Calculations on interstitial O near the a-HfO2/a-InGaZn4O7 interface (depth of 4.0 Å in amorphous InGaZn4O7 from interface 2, 1 O neighbor(s) in charge state +2, 4 Zn neighbor(s) in charge state -2) with r²SCAN (remark: one site in one model; shallow levels aren't counted) yield an energetically favored charge state with the Fermi level at the top of the valence band of amorphous InGaZn4O7 of 2 e and a stable charge state at the CBM of amorphous InGaZn4O7 of -2 e. With HISS, we obtain for O vacancy with added N near the amorphous Al2O3/amorphous InGaZn4O7 interface (at a depth of 1.0 Å in amorphous InGaZn4O7 from interface 1) (remark: one site in one model; shallow levels aren't counted; a nearby site is lower; a lower state of another sort isn't counted; includes a wider rearrangement of the stack; a more oxidized form may be more stable) an energetically favored charge state with the Fermi level at the top of the valence band of amorphous InGaZn4O7 of 5 e.